{"formula": "pristine InAs(110)", "case": "O atom (in CH3O; bonded to C, and to In of the surface) of the adsorbed product of the step MeOH → OMe* + H* (MeOH dissociates at a bond to H), adsorbed at a surface density of 0.64 × 10¹⁴ per cm²", "xc": "r²SCAN+rVV10", "remark": "the product may have lower forms", "d(O–C) [Å]": 1.41, "O–In(surf) bond length [Å]": 2.02, "height h above the top non-H atom of the adsorbate-free slab [Å]": 1.1}
{"formula": "pristine InP(110)", "case": "O atom (bonded to C, and to In of the surface) of intact adsorbed HCOOH, adsorbed at a surface density of 0.68 × 10¹⁴ per cm²", "xc": "r²SCAN+rVV10", "d(O–C) [Å]": 1.23, "O–In(surf) bond length [Å]": 2.29, "height h above the top non-H atom of the adsorbate-free slab [Å]": 1.1}
{"formula": "amorphous HfO₂ surface with F at an areal density of 6.7 atoms/nm²", "case": "O atom (bonded to C, and to Hf of the surface) of intact adsorbed acetic acid, adsorbed at a surface density of 0.84 × 10¹⁴ per cm²", "xc": "r²SCAN+rVV10", "remark": "one small patch, and a learned potential made the glass; the surface is metastable, as it has a lower form; at best metastable, as a reacted form is lower; a bond of the surface opens", "d(O–C) [Å]": 1.24, "O–Hf(surf) bond length [Å]": 2.13, "height h above the top non-H atom of the adsorbate-free slab [Å]": -0.6}
{"formula": "hydroxylated (0001) surface of α-Al₂O₃ with a bridging OH density of 15.3 nm⁻²", "case": "O atom (bonded to C and Al; accepting an H bond from O; one of 3 alike) of intact adsorbed Al(OMe)3, adsorbed at a surface density of 0.73 × 10¹⁴ per cm²", "xc": "r²SCAN+rVV10", "d(O–C) [Å]": 1.41, "d(O–Al) [Å]": 1.74, "H···A distance as acceptor A in O–H···A [Å]": 1.99, "height h above the top non-H atom of the adsorbate-free slab [Å]": 2.4}
{"formula": "bare wurtzite ZnO(10-10)", "case": "O atom (in C3H7O; bonded to C, and to 2 Zn of the surface) of the adsorbed product of the step Ti(OiPr)4 → Ti(OiPr)3* + OiPr*, coverage 0.75 per nm²", "xc": "r²SCAN+rVV10", "remark": "the product may have lower forms", "d(O–C) [Å]": 1.43, "distance from O to the nearest surface Zn atom [Å]": 1.97, "maximum O–Zn bond distance to the substrate [Å]": 2.06, "height h above the top non-H atom of the adsorbate-free slab [Å]": 1.4}
{"formula": "Ru(0001)-p(2×2)-O (θ = 1/4, hcp sites)", "case": "O atom (bonded to C, and to Ru of the surface; accepting an H bond from O) of intact adsorbed 2,2,6,6-tetramethyl-3,5-heptanedione (enol), adsorbed at a surface density of 0.57 × 10¹⁴ per cm²", "xc": "r²SCAN+rVV10", "d(O–C) [Å]": 1.27, "O–Ru(surf) bond length [Å]": 2.48, "H···A distance as acceptor A in O–H···A [Å]": 1.52, "height h above the top non-H atom of the adsorbate-free slab [Å]": 1.3}
{"formula": "surface-hydroxylated m-ZrO₂(1̄11) (4.5 OH_br/nm²)", "case": "O atom (bonded to C and Si, and to Zr of the surface; accepting an H bond from O; one of 3 alike) of intact adsorbed Si(nPr)(OMe)3, adsorbed at a surface density of 0.75 × 10¹⁴ per cm²", "xc": "r²SCAN+rVV10", "remark": "a bond of the surface opens", "d(O–C) [Å]": 1.43, "d(O–Si) [Å]": 1.71, "O–Zr(surf) bond length [Å]": 2.57, "H···A distance as acceptor A in O–H···A [Å]": 2.25, "height h above the top non-H atom of the adsorbate-free slab [Å]": 0.7}